Task: estimate the r2SCAN meta-GGA result for In2O3 (Ia-3) with Sn on 1.56% of the In sites (4.8×10²⁰ cm⁻³) (periodic array of neutral dopants, site beside 6 O, at the undoped r2SCAN lattice, site symmetry -3) (remark: not checked against measurements; another form is close in energy, and other methods may prefer it).
Answer: mean nearest-neighbour distance of tin 2.094 Å, deviation of the tin position from the ideal site 0.00 Å, average nearest-neighbor distance of the replaced atom in the undoped crystal 2.183 Å, mean stress-free linear lattice strain 0.053 %, (Δa/a)/N_dopant 1.12 Å^3 and calculated lattice-strain component of ΔEg upon doping -0.009 eV

Task: estimate the r2SCAN meta-GGA result for the 4H polytype of SiC (P6₃mc) with tin substituted for 6.25% of its silicon atoms (3.0×10²¹ dopants per cm³) (periodic array of neutral dopants, site beside 4 C (hexagonal), at the undoped r2SCAN lattice, site symmetry 3m) (remark: not checked against measurements; another form is close in energy, and other methods may prefer it).
Answer: mean nearest-neighbour distance of tin 2.058 Å, minimum nearest-neighbour distance of Sn 2.050 Å, longest bond length around Sn 2.082 Å, deviation of the tin position from the ideal site 0.02 Å, average nearest-neighbor distance of the replaced atom in the undoped crystal 1.888 Å and mean stress-free linear lattice strain 1.040 %

Task: estimate the r2SCAN meta-GGA result for tin-doped R3m InGaZnO4 with a dopant concentration of 1.4×10²¹ cm⁻³ (11.1% of the indium sites) (crystal with Ga and Zn in separate layers, periodic array of neutral dopants, at the undoped r2SCAN lattice, site symmetry m) (remark: not checked against measurements; the cell's shape limits the site symmetry).
Answer: mean nearest-neighbour distance of tin 2.104 Å, minimum nearest-neighbour distance of Sn 2.100 Å, longest bond length around Sn 2.108 Å, deviation of the tin position from the ideal site 0.00 Å and average nearest-neighbor distance of the replaced atom in the undoped crystal 2.188 Å

Q: What does r2SCAN meta-GGA give for tin-doped In2O3 (Ia-3) with [Sn_In] = 1.9×10²¹ cm⁻³ (6.25% of that sublattice) (periodic array of neutral dopants, site beside 6 O, at the undoped r2SCAN lattice, site symmetry -3) (remark: not checked against measurements; another form is close in energy, and other methods may prefer it)?
A: The mean nearest-neighbour distance of tin is 2.097 Å, the deviation of the tin position from the ideal site is 0.00 Å, the average nearest-neighbor distance of the replaced atom in the undoped crystal is 2.183 Å, the mean stress-free linear lattice strain is 0.200 %, the (Δa/a)/N_dopant is 1.05 Å^3 and the calculated lattice-strain component of ΔEg upon doping is -0.034 eV.

Task: estimate the r2SCAN meta-GGA result for tin-doped silicon (Fd-3m) with a substitutional dopant concentration of 9.2×10²⁰ cm⁻³ (1.85 at.%) (neutral impurities periodically arranged on sites of -43m symmetry, cell dimensions from r2SCAN for the undoped crystal) (remark: not checked against measurements).
Answer: mean nearest-neighbour distance of tin 2.513 Å, deviation of the tin position from the ideal site 0.00 Å and average nearest-neighbor distance of the replaced atom in the undoped crystal 2.357 Å

Task: estimate the r2SCAN meta-GGA result for the monoclinic β polymorph of Ga2O3 (C2/m) with Ga-site Sn doping (site fraction 8.33%, dopant density 3.2×10²¹/cm³) (periodic array of neutral dopants, site beside 6 O, at the undoped r2SCAN lattice, site symmetry m) (remark: not checked against measurements).
Answer: mean nearest-neighbour distance of tin 2.076 Å, minimum nearest-neighbour distance of Sn 2.034 Å, longest bond length around Sn 2.125 Å, deviation of the tin position from the ideal site 0.05 Å, average nearest-neighbor distance of the replaced atom in the undoped crystal 1.998 Å and mean stress-free linear lattice strain 1.342 %

Q: What does r2SCAN meta-GGA give for In-site-doped InP (F-43m) with 7.3×10²⁰ Sn atoms per cm³ (3.7% of that sublattice) (ordered array of neutral impurities with -43m local symmetry, at the pure host's r2SCAN+rVV10 lattice parameters) (remark: not checked against measurements)?
A: The mean nearest-neighbour distance of tin is 2.576 Å, the deviation of the tin position from the ideal site is 0.00 Å and the average nearest-neighbor distance of the replaced atom in the undoped crystal is 2.549 Å.